Fe2PdNi intermetallic (I4/mmm) / DFT (r2SCAN) / elastic stiffness constant C12: 178.2 GPa / elastic stiffness constant C13: 143.1 GPa / elastic stiffness constant C33: 288.1 GPa / elastic stiffness constant C44: 95.34 GPa / largest local spin magnetic moment μ_spin: 3.101 Bohr magnetons / Poisson's ratio (Voigt–Reuss–Hill average): 0.336